Simulation summary

1. bare θ-TaN(0001), ending in Ta, Mo atom (in F4Mo; bonded to 4 F, and to Ta of the surface) of reacted MoF6 (split into F4Mo (on Ta) and 2 × F (on Ta)), surface coverage 1.12 nm⁻²: RPBE ΔSCF on r²SCAN+rVV10 geometries (remark: not checked against measurements; the surface is metastable, as it has a lower form; other products may be lower; less sure for a transition metal in a compound) XPS chemical shift of Mo 3d5/2 vs. Mo bonded to 6 F in MoF6(g) (adsorbate-free surface work function added) -8.92 eV